Compound; Symmetry; Theory; Formation energy [eV/atom]
CrPoBr; P3m1; r²SCAN+rVV10; -0.60
Ti2MnGa; P4/mmm; r²SCAN; -0.34
La2MnPd3Sb4; P-4m2; r²SCAN; -0.88
EuFe2AsN; Cmcm; r²SCAN; -0.72
Au2BiP2; C2/m; r²SCAN; -0.11
RbFeRuCl6; C2; r²SCAN+U+rVV10; -1.23
Pt8Al; I4/mmm; r²SCAN; -0.34
Ca4LaAu5; P4/mmm; r²SCAN; -0.82
RbTiF4; Cmcm; r²SCAN+U; -3.54
KNa(O2)3; P-1; r²SCAN; -0.66
Ti3VFe2; P4/mmm; r²SCAN; -0.14
V3CrMn4; P4/mmm; r²SCAN; -0.18
NbV2Mo; P4/mmm; r²SCAN; -0.04
HoMoO4Cl; C2/m; r²SCAN; -2.75
Na3Ag5Br8; R-3m; r²SCAN+rVV10; -0.93
Ni5Pd; Cmmm; r²SCAN; 0.03
Rb3CaZn2F9; P-3m1; r²SCAN; -3.12
Ca2Pd21Si6; Fm-3m; r²SCAN; -0.67
Zr3Pd2Pt; P21/m; r²SCAN; -0.85
V2MoAl; P4/mmm; r²SCAN; -0.22
SrPdZn4; Pmma; r²SCAN; -0.32
Mg4Zn2Ga5; P2/m; r²SCAN; -0.10
BaCa2Au2; I4/mmm; r²SCAN; -0.64
RbSrMnO4; P212121; r²SCAN+U; -2.22
CeNiCl6; P-31m; r²SCAN+U+rVV10; -1.68
CuInPuS3; Cmcm; r²SCAN; -1.12
C13H13N5O6; P-1; r²SCAN+rVV10; -0.20
Ca3Pd8Au; R3m; r²SCAN; -0.58
Sr4GeAs4; P42/nmc; r²SCAN+rVV10; -1.17
SrMg3In; P21/m; r²SCAN; -0.20
Ce4Ga2O4S5; P1; r²SCAN; -2.51
GdCrB4; Pbam; r²SCAN; -0.65